We ran r2SCAN+rVV10 on an N atom (in C9H17HfN2O3; bonded to 2 C and Hf; accepting an H bond from O; one of 2 alike) of the adsorbed product of the step O-Hf(C5H5)(NMe2)2* + O3 → O-Hf(C5H5)(NMe2)(NMeCH2-OOOH)* (earlier: HfCp(NMe2)3 binds at O-H and loses NMe2 as HNMe2) on SiO₂(101) (α-cristobalite, single SiOH: 4.9 nm⁻²) (0.61 nm⁻² coverage) (remark: the product may have lower forms) and found that its N–C bond length is 1.46 Å, its N–Hf bond length is 2.10 Å, its H···A contact length of the accepted hydrogen bond (D = O) is 1.66 Å and its height above the topmost non-hydrogen atom of the adsorbate-free surface is 2.0 Å.